Calculated properties

We ran ωB97X-D3(BJ) on gaseous Te(CF3)Cl⁻ (doublet, anion of: chloro(trifluoromethyl)tellurium) and found that its Hirshfeld charge on the Te atom is -0.13 e, its Hirshfeld charge on the trifluoromethyl ligand is -0.33 e, its Hirshfeld charge on the Cl atom is -0.54 e, its Hirshfeld spin population on the Te atom is 0.68, its Hirshfeld spin population on the trifluoromethyl ligand is 0.10 and its Hirshfeld spin population on the Cl atom is 0.22.
We ran rev-vdW-DF2 on a 6-atom Cu nanocluster on the Ge(100)-(2×1) surface whose dimer atoms are each terminated by one H (most stable structure located, not reacted with the substrate) (remark: the same calculation in r2SCAN+rVV10 missed its lab check; a larger cell may hold a lower, longer shape; rests on an intact structure that is metastable against reacting with the surface) and found that its energy per atom relative to the bulk metal is 1.11 eV, its binding energy per atom against free atoms (positive if bound) is 2.49 eV, its energy to split into adsorbed clusters of 4 and 2 atoms is 1.33 eV and its energy to split into adsorbed clusters of 3 and 3 atoms is 1.38 eV.
When a Ga atom (bonded to 4 O; 2.68 Å from the defect) at interstitial H (charge +1; as a hydroxyl; nearest metals Ga at 2.4 Å, Ga at 2.4 Å, Ga at 2.7 Å, Ga at 2.7 Å and Ga at 2.7 Å) in am-Ga2O3 is calculated with r2SCAN (remark: not checked against measurements; a learned potential made the glass; without the cell's charged background, about 0.2 eV higher per unit of positive charge; with the core hole its sign may differ), the initial-state Ga 1s binding-energy shift (relative to its element's mean in the defect-free film) is 0.04 eV and the initial-state Ga 1s binding-energy shift (relative to the same atom without the defect) is 0.10 eV.
When O-vacancy defect in a-In-Ga-Zn-O of metal composition In:Ga:Zn = 4:1:1 (atomic) (mean over O sites with In1Ga1Zn2 coordination) is calculated with r2SCAN (remark: a learned potential made the glass; not checked against measurements), the energy relative to the average O site (charge +2) is 0.17 eV.
We ran DD-r2SCAN + one-dimensional multiphonon theory with HSE06 coupling on Ga on Zn's site next to a vacancy of O in InGaZnO4 (P2/m) (with its cations ordered, on the O site with 3 In + 1 Zn neighbours at a mean 2.12 Å, net spin 0 μB at charge +3 and 1 μB at charge +2) (remark: one charge is never the lowest (negative U); the pair isn't bound at some charges; from an extrapolated curve; near or past the s-wave limit, so it only shows fast capture; such values missed their lab check badly, and real capture can be far faster) and found that its direct multiphonon capture cross-section at 300 K (electron capture at charge +3) is 1.2e-11 cm².
When the initial uptake of tricarbonyl(trimethylenemethane)ruthenium with no inhibitor on clean Mo(110) compared with amorphous SiO2 with an OH density of 4.1 nm⁻² (precursor pressure of 10 Pa) is calculated with transition-state theory on rev-vdW-DF2//r2SCAN+rVV10 (no better than guessing on published processes) (remark: this method missed its lab check on sticking probabilities; first steps on ideal surfaces, not a film's selectivity; one patch of a glass that a learned potential made; the limits are for a further step that takes 1 s or no time; the reference surface relaxed to a lower form; the slab has a lower form; this approach missed its lab check on selectivity; uptake on Mo(110) may be too high), the lower limit of log10 of the uptake rate on Mo(110) over that on SiO2 (250 °C) is 7.9, the lower limit of log10 of the uptake rate on Mo(110) over that on SiO2 (350 °C) is 7.5, the upper limit of log10 of the uptake rate on Mo(110) over that on SiO2 (250 °C) is 10.3 and the upper limit of log10 of the uptake rate on Mo(110) over that on SiO2 (350 °C) is 11.6.
We ran rev-vdW-DF2 on Cu(cyclo[CCHCHCHCH])(P(CH3)3) adsorbed on Cu(111) and found that its net Bader charge on the adsorbate is -0.17 e, its work function change on adsorption (one adsorbate per 1.41 nm²) is -1.28 eV and its highest harmonic wavenumber of the adsorbate is 3120 cm-1.
When AlCl3 on the bare (101) surface of anatase TiO2 (non-dissociative adsorption, θ = 0.86 nm⁻²) is calculated with RPA+rSE@PBEsol//r2SCAN+rVV10 (remark: not checked against measurements; counts from the monomer, though the vapour can be largely dimers), the adsorption energy (negative if bound) is -2.92 eV.
When a loss peak (mostly the Ge-H stretch of GeH bonded to Ge and two Si) in the infrared difference spectrum (after less before, reacting groups only, field normal to the surface, 20 cm-1 line width) of the step Si-H* + Hf(NMe2)4 → Si-Hf(NMe2)3* + HNMe2 on Si0.5Ge0.5(100)-(2×1) at 1 ML H coverage (one H on each dimer atom) (1.2 nm² per periodic cell) is calculated with r2SCAN+rVV10 (remark: one random arrangement of the alloy; the product may have lower forms), the harmonic wavenumber is 2066 cm-1.
When C at the Σ19 (116)[1-10] symmetric tilt grain boundary in bcc Mo (one solute atom per 0.61 nm²) is calculated with PBEsol (remark: only its sign in r2SCAN was checked against measurements), the Rice-Wang change in the work of separation per solute atom (negative if embrittling) (solute left where the cleavage finds it) is 0.19 eV.
When Pt migration by the interstitial mechanism in diamond cubic Si (Fd-3m) (path: the lowest for long-range travel, charge 0) is calculated with HSE06 (remark: an unconfirmed saddle), the migration barrier is 0.28 eV.
We ran BEEF-vdW + harmonic transition-state theory on rescaled rev-vdW-DF2 geometries and vibrations on subsurface C migration toward the (10-10) surface of Ru (1.4 C atoms/nm², from the most stable subsurface site within 2.15 Å of the surface to the most stable surface site) (remark: a lower route may have been missed) and found that its log10 of the rate constant in s⁻¹ (200 °C) is 11.1, its log10 of the rate constant in s⁻¹ (300 °C) is 11.4 and its log10 of the rate constant in s⁻¹ (400 °C) is 11.6.
We ran RPBE on rescaled r2SCAN geometries on one additional O atom incorporated in an amorphous Ti37Al27C36 matrix (averaged over structural models, ZPE neglected) (remark: not checked against measurements; the glass itself settled at a site, which makes this unsure; a site's energy may be too low, if the glass itself settled; a most stable site has a host atom moved to another place, and a lower one may have been missed; a learned potential made the glass) and found that its solution energy at the most stable site (per atom, from triplet O2 gas) is -4.01 eV.
When the reaction NH3(g) → NH2* + H* (dissociative adsorption) at two neighbouring atoms of a step's edge (bare Si and bare Si) on otherwise H-passivated 4H-SiC(000-1) surface with bilayer-high steps (in-plane supercell area 2.62 nm²) is calculated with r2SCAN+rVV10, the zero-point correction to the activation barrier (from the adsorbed state) is -0.09 eV.
We ran LDA + Kubo-Greenwood on PBEsol geometries on randomly distributed B interstitials in cubic iridium (Fm-3m) (12.0 defects per 100 lattice sites, static lattice, directionally averaged) (remark: not checked against measurements; spin-orbit coupling, which is left out, would probably raise it) and found that its residual resistivity is 21.7 μΩ cm and its residual resistivity per defect concentration is 1.8 μΩ cm per % of sites.
We ran ωB97X-D3(BJ) on gaseous ZrCl(NH2)3⁻ (doublet, anion of: triamidochlorozirconium) (remark: the ion is at best metastable) and found that its Hirshfeld charge on the Zr atom is 0.34 e, its Hirshfeld charge on the Cl atom is -0.43 e, its least positive Hirshfeld charge on one amido ligand is -0.31 e, its most positive Hirshfeld charge on one amido ligand is -0.30 e, its Hirshfeld spin population on the Zr atom is 0.87 and its Hirshfeld spin population on the Cl atom is 0.04.
We ran r2SCAN+rVV10 on the reaction O-H* + Hf(NMe2)4 → O-Hf(NMe2)3* + HNMe2 (first ligand exchange) on hydroxylated wurtzite ZnO(0001) with 5.6 bridging OH/nm² (in-plane supercell area 1.08 nm²) (remark: the polar slab has an unscreened field) and found that its zero-point correction to the activation barrier (from the adsorbed state) is -0.10 eV, its zero-point correction to the transition-state energy (relative to the separated reactants) is -0.09 eV, its zero-point correction to the adsorption energy before reaction is 0.00 eV and its zero-point correction to the reaction energy (from the separated reactants to the separated products) is 0.07 eV.
When AlN (wurtzite), Ga content 4.17% and Lu content 4.17% of cation sites (relaxed lattice parameters and positions (zero stress), one Al44Ga2Lu2N48 SQS, no configurational averaging) is calculated with r2SCAN (remark: the same calculation in r2SCAN+rVV10 missed its lab check), the electromechanical coupling kt² is 6.8 %.
When the reaction Si-H + H2O → Si-OH + H2 of one molecule with one Si-H bond in hydrogenated amorphous silicon nitride (a-SiN:H, 20 at.% H, Si44N62H26 supercell) (at one typical bond of length 1.48 Å, where the Si under attack is bound to H at 1.48 Å and three N at 1.74, 1.75 and 1.78 Å, and the departing H to 1 Si) is calculated with rev-vdW-DF2 on r2SCAN+rVV10 geometries (remark: barely checked against measurements; the glass is a bond-switching model; probably about 0.2 eV too low, to judge by coupled cluster on molecules), the transition-state energy (relative to the free gas and the empty glass) is 1.47 eV and the activation barrier (from the molecule's lowest state beside the bond) is 2.12 eV.
When C14 Laves phase Mg2Cu3Si (relaxed using the r2SCAN functional) is calculated with r2SCAN, the ballistic conductance per area (across the (0001) plane) is 0.656 ×10¹⁵ S/m², the ballistic conductance per area (across the (10-10) plane) is 0.397 ×10¹⁵ S/m², the ballistic conductance per area (across the (11-20) plane) is 0.414 ×10¹⁵ S/m² and the ballistic conductance per area (across the (10-11) plane) is 0.484 ×10¹⁵ S/m².
We ran scalar-relativistic r2SCAN on a two-atom system of uncharged Fe and In in free space (most stable electronic state found) and found that its highest occupied orbital energy (1.3 Å apart) is -3.74 eV, its highest occupied orbital energy (1.4 Å apart) is -3.99 eV, its highest occupied orbital energy (1.5 Å apart) is -4.11 eV, its highest occupied orbital energy (1.6 Å apart) is -3.99 eV, its highest occupied orbital energy (1.8 Å apart) is -3.48 eV and its highest occupied orbital energy (2 Å apart) is -4.07 eV.
When a rhodium interstitial defect in beta-silicon nitride (net spin moment: 1 μB for charge 0, 0 μB for charge -1) is calculated with HSE06 (remark: such energies were too low in their lab check), the vertical emission energy if radiative (electron capture at charge 0) is 0.67 eV, the vertical photoionization energy (electron release from charge -1) is 2.95 eV, the vertical emission energy if radiative (hole capture at charge -1) is 2.82 eV and the vertical photoionization energy (hole release from charge 0) is 5.09 eV.
When an intermediate of the gas-phase ligand exchange MoO2I2 + BH3 → MoH(O)2I + BH2I (singlet, with both the old and the new bonds) is calculated with ωB97X-D3(BJ), the entropy at 298 K and 1 bar relative to the separated reactants is -149.6 J/(mol K), the Mo-B distance (additional bond between the two reactants) is 2.37 Å, the Mo-B Mayer bond order (additional bond between the two reactants) is 0.37, the Mo-H distance (additional bond between the two reactants) is 2.15 Å, the Mo-H Mayer bond order (additional bond between the two reactants) is 0.16 and the total Hirshfeld charge on the first reactant's atoms is 0.17 e.
When vacancy-assisted cobalt migration in cubic scandium trialuminide (Pm-3m) (substitutional on the Al site, paired with V_Al) is calculated with r2SCAN (remark: not checked against measurements), the solute-vacancy binding energy (positive if they attract) is -0.04 eV.